First-principles data

Formula & Symmetry & Theory & Result \\
\hline
PbBi$_{2}$Te$_{2}$Se$_{2}$ & R$\bar{3}$m, no. 166 & r2SCAN+rVV10 & electron eff. mass (ab plane) 0.12 m0; electron m* (∥ c) 0.31 m0 \\
Cs$_{2}$Cu$_{3}$PdF$_{12}$ & R$\bar{3}$m, no. 166 & r2SCAN & electron eff. mass (ab plane) 2.5 m0; electron m* (∥ c) 8.5 m0 \\
Cu$_{2}$CdO$_{3}$ & Pmmn, no. 59 & r2SCAN & effective mass of electrons along the crystallographic a axis 0.96 m0; effective electron mass in the b direction 9.8 m0; electron m* (∥ c) 18 m0 \\
gamma-(NH$_{4}$)$_{2}$SiF$_{6}$ & - & r2SCAN+rVV10 & electron eff. mass (ab plane) 0.56 m0; electron m* (∥ c) 0.53 m0 \\
C2H7NaO4S2 & Pna21 & r2SCAN+rVV10 & electron m* (∥ c) 0.63 m0; effective electron mass in the b direction 0.64 m0 \\
C₄H₃AgN₂O & P2₁/c, No. 14 & r2SCAN+rVV10 & effective electron mass in the b direction 1.1 m0; effective mass of electrons at an angle of 2° to the normal of the ab plane 4.1 m0; electron effective mass along a direction 2° from [100] 8.0 m0 \\
BiNbO$_{4}$ & C2/c, no. 15 & r2SCAN & electron m* (∥ c) 0.35 m0; effective electron mass in the b direction 0.54 m0; electron effective mass perpendicular to the bc plane 24 m0 \\
TlAg$_{2}$InCl$_{6}$ & R3, no. 146 & r2SCAN+rVV10 & electron eff. mass (ab plane) 0.91 m0; electron m* (∥ c) 2.9 m0 \\